DFT results

α-aluminum oxide (space group R-3c), C(Al), net charge -1 e; DFT-PBEsol; C–O distance (4th nearest O atom) 2.21 angstrom; C–O stretching force constant for the 4th nearest O atom 0.5 eV/Å²; C–O distance (5th nearest O atom) 2.33 angstrom; C–O stretching force constant for the 5th nearest O atom 0.8 eV/Å²; C–O distance (6th nearest O atom) 2.60 angstrom; C–O stretching force constant for the 6th nearest O atom 1.1 eV/Å²